DFT-HSE06 gives W on Ga's site in InGaZnO4 [P2/m] (Ga and Zn ordered in rows, charge +2, spin 1/2, about Cs symmetry, nucleus: W with 5 O at 1.84 to 2.11 Å, part of the defect and with the most spin) (remark: transition-metal guests' couplings missed their lab check; sensitive to the k-mesh; much of the isotropic part may be the PAW potential's error; the PAW potential made test molecules' isotropic parts too large; the orbital term is left out, and may be large; the isotropic part lacks core polarization; in a test radical the isotropic part was over 25% off the all-electron value) a tungsten-183 principal hyperfine parameter of least magnitude of -98.8 MHz, an intermediate-magnitude principal value of A(¹⁸³W) of -125 MHz and a ¹⁸³W hyperfine coupling Azz (principal component with the largest absolute value) of -209 MHz.